DFT results

Crystal, Symmetry, Functional, Result
ScZrSb2, R-3m, r2SCAN+rVV10, "antimony 5p occupation number per atom 3.9; antimony 5p band centre (filled states only, Fermi level at zero) -3.27 eV"
perovskite cerium scandate, -, r2SCAN+U, cerium 5d occupation number per atom 1.2; occupied Ce 5d band centre relative to the VBM -4.71 eV; cerium 4f occupation number per atom 1.2; occupied Ce 4f band centre relative to the VBM -0.37 eV; scandium 3d occupation number per atom 1.2; occupied Sc 3d band centre relative to the VBM -4.69 eV